Calculated properties

optB88-vdW predicts that kotulskite (palladium monotelluride) (remark: without LO-TO splitting) has a highest-frequency Γ mode without LO–TO splitting of 157 cm⁻¹. HSE06 predicts that KGaC2O6 (R-3, no. 148) has a theoretical band gap of 5.9 eV. LAK gives delafossite copper(I) aluminate (R-3m, no. 166) (uniaxial strain ∥ [0001]: +2%, transverse dimensions constant) a strain energy per atom of 6.669 meV/atom and a stress along the uniaxial loading direction (positive for tension) of 11.19 GPa. HSE06 predicts that Fe3Co3Cu4 (P3m1, no. 156) has a volume per atom of 12 Å³/atom. PBEsol predicts that SrAg3 (Pmmn, no. 59) (remark: without LO-TO splitting) has a highest-frequency Γ mode without LO–TO splitting of 171 cm⁻¹. PBEsol predicts that Ta2WMo6 (C2/m) has a mean density of states in a window of roughly ±0.2 eV centred on E_F of 0.502 states/eV per atom. MS-B86bl predicts that Ta2Co2Al (P4/mbm) (-1.5% biaxial strain in the (001) plane) has a theoretical band gap of 0.0 eV. PBEsol gives CuAu-ordered GaP0.5As0.5 (+1% biaxial strain parallel to (001)) (remark: doubtful: the k-mesh, or the interpolation on it, may be too coarse) a mean high-frequency relative permittivity of 12.47. EAM (force field) gives Ni3PtCu3 (R3m) a compression modulus of 146 GPa. r2SCAN gives Pb3HgTe4 (P-43m, no. 215) a crystal density of 6.151 g/cc, an average nearest-neighbor distance ⟨d_NN⟩ of 2.982 Å, a unit-cell edge length a of 7.112 Å and an average Hg-site bond length (4 nearest neighbors) of 2.880 Å. r2SCAN+rVV10 gives La12CoAuIn4 (P-62m, no. 189) a mean density of states in a window of roughly ±0.4 eV centred on E_F of 1.071 states/eV per atom. In experiments on TaC (rock salt, Fm-3m), the bulk modulus is 283 GPa (single crystal, from measured single-crystal elastic constants). r2SCAN predicts that TaC (P63/mmc) (started as wurtzite) has a compression modulus of 268 GPa.